Simulation summary

According to ωB97X-D3(BJ), the gas-phase protolysis TaH3Cp2 + CH3OH → TaH3(CH3O)Cp + CpH has a Ta-C distance (reacting bond in the first reactant) of 2.38 Å, a Ta-C Mayer bond order (reacting bond in the first reactant) of 2.00, a Hirshfeld charge on the Ta in the first reactant of 0.25 e, a H-O distance (reacting bond in the second reactant) of 0.96 Å and a H-O Mayer bond order (reacting bond in the second reactant) of 0.98.